Computed values

Compound & Symmetry & System & Functional & Remark & Result \\
\hline
clean Mo(110) & - & surface Mo atom (bonded to 10 Mo, and to N of the adsorbate; 0.1 Å above the adsorbate-free surface's top heavy atom; one of 2 alike) beside the adsorbed product of the step N2H4 → NHNH2* + H* (N2H4 dissociates at a bond to H), adsorbate coverage of 0.89 per nm² & PBEsol ΔSCF on r²SCAN+rVV10 geometries & the product may have lower forms & Fermi-referenced Mo 3d5/2 XPS binding energy calibrated to a single measured peak 227.75 eV; Mo 3d5/2 CLS relative to the substrate component -0.14 eV \\
reaction cyclo[CH(SiI)CHCHCHCH]* → cyclo[CH(Si)CHCHCHCH]* + I* on Si-terminated NbSi2(10-12) & - & - & optB88-vdW//rev-vdW-DF2 & the same calculation in rev-vdW-DF2 missed its lab check & forward activation barrier from the adsorbed reactant 0.37 eV \\
Si & Fd-3m & ordered substitutional alloy with C occupying 1/8 of the Si sites, charge-neutral Si7C cell with P-43m symmetry, under [111] uniaxial tensile stress, remaining stresses zero & DFT (r2SCAN) & - & [1-10] lateral strain at a longitudinal tensile strain of 1% -0.2 %; [1-10] lateral strain at a longitudinal tensile strain of 2.5% -0.4 %; [1-10] lateral strain at a longitudinal tensile strain of 5% -0.7 %; [1-10] lateral strain at a longitudinal tensile strain of 7.5% -1.0 %; [1-10] lateral strain at a longitudinal tensile strain of 10% -1.3 %; [1-10] lateral strain at a longitudinal tensile strain of 11.8% -1.4 % \\
reaction Cu(hfac)(vtms)* → Cu(vtms)* + hfac* on Al-terminated θ-CuAl2(001) precovered with 5.5 CH3 per nm² & - & 1.83 nm² cell, hfac: hexafluoroacetylacetonate, vtms: vinyltrimethylsilane, SiC5H12 & optB88-vdW//rev-vdW-DF2 & the same calculation in rev-vdW-DF2 missed its lab check on clean surfaces' barriers; the surface itself rearranges; the layer rearranges into a higher form than its reference, and a lower one may exist & apparent activation energy relative to the gas-phase reactant -2.33 eV; change in transition-state energy from the clean surface, with both energies relative to the gas 1.27 eV \\
amorphous Ga-Zn-O with Ga:Zn = 1:2 & - & O atom (bonded to 3 Zn; to 4 Zn without the defect; 3.41 Å from the defect) at an O vacancy holding one H (charge +1; as H on metal; the missing O was bonded to 1 Ga and 3 Zn; nearest metals Ga at 1.8 Å, Zn at 1.9 Å, Zn at 2.4 Å, Zn at 3.0 Å and Zn at 3.2 Å) & LAK on r²SCAN geometries & such values missed their lab check; a learned potential made the glass; the sign means little, as η is near 1 & C_Q(¹⁷O) 3.09 MHz \\
gaseous BiCl & - & - & PBE0-D3(BJ) & spin-orbit coupling is treated only roughly & total dipole moment 2.89 D; HOMO energy level -6.22 eV; computed HOMO–LUMO gap 3.29 eV; E_ZPVE 2.0 kJ/mol; standard molar entropy at 298 K 255 J/(mol K); strongest infrared absorption peak, harmonic wavenumber 336 1/cm \\
AlFI* → AlF* + I* on the Al-terminated Al3Ti(110) surface & - & - & r²SCAN+rVV10//rev-vdW-DF2 & the same calculation in rev-vdW-DF2 missed its lab check; the top lies below the separated reactants or products & forward activation barrier from the adsorbed reactant 0.27 eV \\
SiH3(NMe2) adsorbed on fluorinated monoclinic HfO2(001), with 7.6 bridging F per nm² & - & molecularly adsorbed at 0.95 per nm² & rev-vdW-DF2//r²SCAN+rVV10 & not checked against measurements; one of several forms of this termination; the surface is metastable, as it has a lower form; at best metastable, as a reacted form is lower in r2SCAN+rVV10 & binding energy to the surface (negative if bound) -1.11 eV \\
rhombohedral ZnInGaO4 & R3m & Er incorporated on the Zn sublattice (Er_Zn), modeled as ordered, 1 x 10^20 defects per cm^3 of charge +1, ignoring phonon scattering by free carriers, mean over all directions & HSE06 (partly with r²SCAN force constants) + T-matrix and Boltzmann transport & the same calculation in r2SCAN missed its lab check on dopants that give free carriers; the defect's scattering is probably a little low; the real, disordered material conducts heat much less well & phonon thermal conductivity at room temperature with defect-induced force-constant changes but no mass difference 22.7 W/(m·K) \\
gas-phase dissociative electron attachment e⁻ + SnCl2(OMe) → SnCl2⁻ + OCH3 & - & - & CCSD(T)//ωB97X-D3(BJ) & not checked against measurements & thermochemical onset at 0 K -0.23 eV \\
the reaction BH3* → BH2* + H* on W(110) & - & - & RPBE//rev-vdW-DF2 & not checked against measurements & reaction energy for separately adsorbed reactants and products -0.26 eV \\
trimethylsilylated α-cristobalite SiO2(101) (2.4 OSiMe3/nm², 2.4 OH/nm²) & - & Cl atom (in Cl3Hf; bonded to Hf; one of 3 alike) of the adsorbed product of the step O-H* + HfCl4 → O-HfCl3* + HCl, adsorbate coverage of 0.61 per nm² & r²SCAN on r²SCAN+rVV10 geometries & one of several forms of this termination; the product may have lower forms & Bader charge on Cl in the ground state -0.57 e; Bader charge on Cl in the core-hole state, including the charge of the hole 0.10 e; extra electrons in the adsorbate's Bader volumes with the core hole relative to the ground state (overestimate of charge transfer) 0.17; initial-state ΔBE(Cl 2p3/2) range across like atoms (max − min) 0.16 eV \\
OH-terminated a-WO3 (4.1 OH/nm²) as a model for tungsten native oxide & - & reaction O-H* + MoCl5 → O-MoCl4* + HCl, surface cell area 1.46 nm², p = 10 Pa & transition-state theory on optB88-vdW//r²SCAN+rVV10 & r2SCAN+rVV10 missed its lab check on sticking probabilities; a lower path may exist; one patch of a glass that a learned potential made & log10 of the net rate per site in s⁻¹ at 150 °C, ignoring competing reactions 0.4; log10 of the net rate per site in s⁻¹ at 250 °C, ignoring competing reactions 2.2; log10 of the net rate per site in s⁻¹ at 350 °C, ignoring competing reactions 2.0; log10 of the net rate per site in s⁻¹ at 450 °C, ignoring competing reactions 1.8 \\
surface reaction Al(acac)(ads) → Al(ads) + acac(ads) on Ru(10-15) & - & acac: acetylacetonate & harmonic transition-state theory on RPBE//rev-vdW-DF2 & the barrier may be too low, as DFT didn't follow the whole path & base-10 logarithm of the forward reaction rate constant in s⁻¹ at 200 °C 0.8; base-10 logarithm of the forward reaction rate constant in s⁻¹ at 300 °C 2.9; base-10 logarithm of the forward reaction rate constant in s⁻¹ at 400 °C 4.4; log10(k_rev/s⁻¹) at 300 °C, per site at unit coverages 5.5 \\
metal-ferroelectric-metal stack of (111)-oriented Pca2_1 Hf0.5Zr0.5O2 and Rh(111) electrodes at zero bias & - & 4 cation planes thick, ordered alloy, fcc Rh strained to fit the film, abrupt single-domain model, polarization counted from cubic fluorite, at the interface that the polarization points toward & r²SCAN+rVV10 & not checked against measurements & interlayer spacing between the last cation layer of the film and the first electrode layer 2.74 Å; interface-plane rumpling on the electrode side 0.18 Å; σ_Bader (electrode half next to the interface) -1.16 e/nm²; average net charge on the film's outermost oxygen atoms from Bader analysis -1.25 e; max. height of film O above the film's terminating cation layer 0.78 Å \\
gas-phase dissociative ionization e⁻ + Si(allyl)Me3 → SiMe3 + allyl⁺ + 2 e⁻ & - & - & PBE0-D3(BJ)//ωB97X-D3(BJ) & not checked against measurements & thermochemical onset at 0 K 11.26 eV \\
wurtzite-type Al0.67Sc0.33N with calcium substituted on 2.08% and hafnium on 2.08% of the cation sites & - & stress-free, Al30Sc16HfCaN48 SQS supercell, one configuration, monodomain & r²SCAN+rVV10 & this method missed its lab check & piezo coefficient d33 25.3 pm/V; piezo coefficient d31 -9.1 pm/V; piezo coefficient d15 -2.4 pm/V; effective thin-film piezoelectric constant d33,f, clamped in plane, along c 13.03 pm/V \\
acid attack by aqueous H3O⁺ on the silicon nitride model cluster Si(NH2)3-NHSiF3 with hydrolysis of its Si–N bond & - & associative pathway, 3 additional explicit waters, etchant concentration 1 mol/L & r²SCAN-D4/SMD//B3LYP-D4 & this method missed its lab check; the change with temperature is unreliable; probably overstates the barrier, as another protonated group would leave first; ωB97M-V's Si-N barriers are far below those from measured etch rates & log10 of the pseudo-first-order Eyring rate constant per bond in s⁻¹ at 80 °C and 1 mol/L etchant -2.0; log10 of the pseudo-first-order Eyring rate constant per bond in s⁻¹ at 160 °C and 1 mol/L etchant 0.6 \\
isolated neutral Zn–Cs atom pair & - & pair energy minus the sum of the isolated-atom energies, lowest state found & scalar-relativistic MP2 & not checked against measurements & interaction energy at a separation of 1.6 Å 18.45 eV; interaction energy at a separation of 1.8 Å 9.954 eV; interaction energy at a separation of 2 Å 5.788 eV; interaction energy at a separation of 2.2 Å 3.554 eV; interaction energy at a separation of 2.4 Å 2.256 eV; interaction energy at a separation of 2.6 Å 1.462 eV \\
anatase-phase TiO2 with 2 In substituted for Ti and 1 O atom removed in a cell of 12 formula units & - & lowest in energy of the arrangements tried, cell shape and volume relaxed & r²SCAN+rVV10 & this method missed its lab check; the rutile cell can't hold a distortion that may lower it; these methods wrongly put other TiO2 phases below rutile & relative energy (rutile = 0) 22.4 meV per formula unit \\
amorphous In-Zn-O with In:Zn = 1:2 & - & O atom (bonded to 2 In and 2 Zn; 3.91 Å from the defect) at an O vacancy (charge 0; the missing O was bonded to 1 In and 3 Zn; nearest metals In at 1.3 Å, Zn at 1.7 Å, Zn at 2.4 Å, Zn at 2.6 Å and Zn at 3.5 Å) & HSE06 on r²SCAN geometries & such values missed their lab check; a learned potential made the glass & C_Q(¹⁷O) 3.83 MHz \\
amorphous In-Ga-O with In:Ga = 3:1 & - & O atom (bonded to 2 In and 1 Ga; 3.16 Å from the defect) at an O vacancy (charge 0; the missing O was bonded to 4 In; nearest metals In at 1.8 Å, In at 2.2 Å, In at 2.3 Å, In at 2.4 Å and Ga at 3.6 Å) & DFT (r2SCAN) & not checked against measurements; a learned potential made the glass; with the core hole its sign may differ & initial-state oxygen 1s core-electron binding energy minus its mean value in the film without defects 0.07 eV; change in the atom's initial-state O 1s binding energy on introducing the defect -0.14 eV \\
isolated neutral Sn–Hf atom pair & - & lowest state found, head-on (180° c.m. scattering), c.m. energies & scalar-relativistic LDA & not checked against measurements; lacks spin-orbit coupling, which matters here & minimum internuclear distance at a collision energy of 1 eV 1.980 Å; minimum internuclear distance at a collision energy of 3 eV 1.901 Å; minimum internuclear distance at a collision energy of 10 eV 1.733 Å; minimum internuclear distance at a collision energy of 30 eV 1.511 Å; minimum internuclear distance at a collision energy of 100 eV 1.231 Å \\
Mo monomer on Cu(111) with a quarter of the first-layer atoms replaced by Zn & - & - & RPBE & not checked against measurements; the added element's arrangement is assumed & adatom migration barrier for hopping in the most favorable direction 0.181 eV \\